Calculated properties

HISS predicts that the As_2O≡Ga• defect near the interface of Al$_2$O$_3$ on cation-ended In$_{0.5}$Ga$_{0.5}$As(001) (0.5 Å into the In0.5Ga0.5As from interface 1, the upper cation-terminated (001) face of In0.5Ga0.5As against Al2O3, total charge +1, reaction: Ga-H + H in a bond of the channel → bare Ga + H2) (remark: one path at one site in one model; the bonds that change differ from those named; not checked against measurements) has a transition state (TS) energy with the zero set at the non-interacting neutral dangling bond, gas-phase H$_2$ and In$_{0.5}$Ga$_{0.5}$As valence-band-edge hole of 0.16 eV.